At the DFT-r2SCAN level, KAgRu2O8 in C2/m shows a cell volume per atom of 16 Å³ per atom.
At the DFT-r2SCAN level, tetragonal Mg2Pt8Sb in P4/mmm shows a cell volume per atom of 16 Å³ per atom.
At the DFT-r2SCAN level, La2Pd3CuGa4 in P-4m2 shows a worst-axis resistivity scaling figure of merit ρ0 × λ of 24.4 ×10⁻¹⁶ Ω m².
At the DFT-r2SCAN level, γ2-Mn5Al8 in R3m shows a Mn-3d N(EF) per eV per Mn atom of 0.62 and an Al-3p N(EF) per eV per Al atom of 0.18.
According to DFT-r2SCAN, monoclinic NaTiSbO5 in C2/c has a Ti 3d PDOS per atom integrated over occupied states of 2.0, a mean energy of the filled titanium 3d states measured from the valence band edge of -2.68 eV, a Sb 5s PDOS per atom integrated over occupied states of 0.6, a mean energy of the filled antimony 5s states measured from the valence band edge of -7.74 eV, a Sb 5p PDOS per atom integrated over occupied states of 1.0 and a mean energy of the filled antimony 5p states measured from the valence band edge of -4.42 eV.
At the DFT-r2SCAN level, tetragonal LaCuOTe in P4/nmm shows a formation energy of -2.1 eV atom⁻¹.
According to r2SCAN+rVV10, monoclinic C14H6AgN7O3 in Cm has a ΔE_hull of 475 meV per atom, a cohesive energy of 5.26 eV atom⁻¹ and a density of 1.96 g/cm^3.
According to DFT-r2SCAN, monoclinic NaGa(SeO4)2 in C2/m has a formation energy of -1.2 eV atom⁻¹.
At the DFT-r2SCAN level, monoclinic V2CoPt2 in C2/m shows a magnitude of the spin contribution to the vanadium magnetic moment in the presence of SOC of 1.10 μ_B and a magnitude of the spin contribution to the cobalt magnetic moment in the presence of SOC of 1.66 μ_B.
According to DFT-r2SCAN, BaZn12 in I4/mmm has a formation energy of -0.1 eV atom⁻¹.
At the r2SCAN+U level, monoclinic Pu2TiF8 in C2/m shows a ΔE_hull of 104 meV per atom and a density of 6.81 g/cm^3.
According to r2SCAN+rVV10, tetragonal Tl2NbO3F in I4mm has a VB1–VB2 splitting of 0.51 eV.
At the DFT-r2SCAN level, IrSe2 in Pnma shows an elastic stiffness constant C11 of 237 GPa, an elastic stiffness constant C12 of 83.2 GPa, an elastic stiffness constant C13 of 75.0 GPa, an elastic stiffness constant C22 of 217 GPa, an elastic stiffness constant C23 of 54.3 GPa and an elastic stiffness constant C33 of 99.1 GPa.
According to r2SCAN+rVV10, triclinic C11H11N3S2 in P-1 has an effective mass of holes at 3° to the bc-plane normal of 9.7 m_0 and a hole eff. mass (10° from [011]) of 44 m_0.
At the DFT-HSE06 level, triclinic MgTi3V5O16 in P1 shows a calculated minimum vertical gap between the valence and conduction bands of 1.49 eV.
At the DFT-r2SCAN level, orthorhombic TaNiPt4 in Cmmm (remark: metallic, and in good metals electrons carry most of the heat) shows a K/G of 2.83, a longitudinal sound velocity of 4.45 km/s, a shear wave velocity of 2.18 km/s, an average sound speed v_avg of 2.45 km/s, a Debye temperature TD of 297 K and a minimum phonon thermal conductivity of 0.81 W m⁻¹ K⁻¹.